Simulation summary

compound  system  functional  remark  length of the shortest adsorbate-to-surface N-Hf bond [Å]  length of the shortest adsorbate-to-surface Hf-O bond [Å]  largest change in d(Hf–N) from the free to the adsorbed molecule [Å]  largest change in d(C–N) from the free to the adsorbed molecule [Å]  largest change in d(C–H) from the free to the adsorbed molecule [Å]
Hf(NMe2)4 adsorbed on hydroxylated monoclinic HfO2(001), with 7.6 bridging OH per nm²  molecular adsorbate, areal density 0.95 nm⁻²  r2SCAN+rVV10  at best metastable, as a reacted form is lower in r2SCAN+rVV10  2.36  2.17  0.312  0.030  -0.010